aluminum tin antimonide (AlSnSb) (P-3m1, no. 164) by PBEsol => electron band mass 0.17 m₀
Li4HfS4 (I-42m) by WC => electron band mass 0.66 m₀
rutile titanium(IV) oxide (P42/mnm, no. 136) by PBEsol (remark: doubtful) => electron band mass 0.83 m₀; vs measured: TiO2 (anatase, I41/amd): electron mass 1 m_e (single crystal)
trigonal elemental selenium (P3121, no. 152) by mBJ => electron band mass 0.42 m₀
In3Al3As4P2 (Cm, no. 8), under an applied pressure of 0.5 GPa by r²SCAN => electron band mass 0.14 m₀
YbFCl (P4/nmm, no. 129), under an applied pressure of 3 GPa by r²SCAN (remark: doubtful: two programs disagree under PBEsol) => electron band mass 0.47 m₀
iron niobium sulfide (FeNb2S6) (Cm, no. 8), -1.6% axial strain in the [010] direction by vdW-DF-C09 (remark: doubtful) => electron band mass 1.01 m₀
yttrium lanthanum oxide (YLa3O6) (R-3, no. 148) by r²SCAN => electron band mass 0.62 m₀
CdMgS2 (I-42d), on the lattice of PbMgS2 by r²SCAN => electron band mass 0.22 m₀
C12H14Cl2N2O8 (P-1, no. 2) by LDA (remark: doubtful) => electron band mass 2.28 m₀
BTe (Fmm2, no. 42), applied [010]–[100] shear of +2.25% by GLLB-SC (remark: doubtful) => electron band mass 0.30 m₀
InTaO4 (indium orthotantalate) (Cmcm, no. 63) by AM05 => electron band mass 0.62 m₀
SnSe (P21/m), -3% uniaxial strain along [100], other dimensions held by HSE06 => electron band mass 0.21 m₀
MgGe2Sn2O5 (Cm, no. 8) by r²SCAN (remark: doubtful: the cell's symmetry or starting geometry may have kept it from a lower structure) => electron band mass 0.50 m₀
C30H12O4 (P-1, no. 2), under an applied pressure of 6 GPa by non-SCC DFTB+LJ (tight binding) (remark: doubtful) => electron band mass 3.44 m₀
aluminum tin telluride (AlSnTe3) (P-31m, no. 162) by rev-vdW-DF2 => electron band mass 0.08 m₀